Calculated properties

## orthorhombic NiPt₃Te₄ in No. 69
hybrid DFT (HSE06) results
DOS within ~0.2 eV of E_F: 0.054 states/eV per atom

## monoclinic HgN₃ (mercury(I) azide) in No. 14, at 2 GPa
optB88-vdW results
average electron effective mass: 1.45 m_e

## trigonal Li₂PbF₆ (lithium hexafluoroplumbate(IV)) in No. 150
SCAN results
average electron effective mass: 0.96 m_e

## Co3Pd2 in P4/mmm
DFT (PBEsol) results
DOS within ~0.2 eV of E_F: 1.166 states/eV per atom
spin polarisation of the electronic states near the Fermi level: -72.54 %
shear modulus (VRH average): 101.2 GPa
Young's modulus E in the Hill approximation: 262.8 GPa
C11: 385.2 GPa
C12: 95.97 GPa

## tetragonal Cu₂AlIn₅P₄S₄ in No. 121
MACE-MPA-0 (machine-learned potential) results
remark: without LO-TO splitting
highest phonon wavenumber at q = 0 (without LO–TO splitting): 394 cm-1

## orthorhombic ScTe₂ in No. 71, uniaxially strained by +1% along [010]
DFT (r2SCAN) results
remark: doubtful
strain energy per atom: 0.872 meV atom⁻¹

## triclinic C₅H₆N₂S₄ in No. 2, at 6 GPa
rVV10 results
atomic volume: 10.3 Å^3/atom

## orthorhombic TaNbMn₂Cr₂ in No. 44
DFT (PBEsol) results
computed bandgap energy: 0.00 eV